First-principles data

Compound & Space group & Theory & Result \\
\hline
ordered Ba$_{0.5}$Sr$_{0.5}$Mg & P4/mmm & HSEsol & incompressibility 19 GPa \\
ordered GaAs$_{0.5}$P$_{0.25}$Sb$_{0.25}$ & I$\bar{4}$ & MS1 & theoretical band gap 0.69 eV \\